Task: estimate the r2SCAN (on a learned potential's structure) result for a (10-14) grain boundary in Ru, second form, with its roomy atom taken out, in a 2-fold cell.
Answer: resistance-area product 0.5889 fΩ m²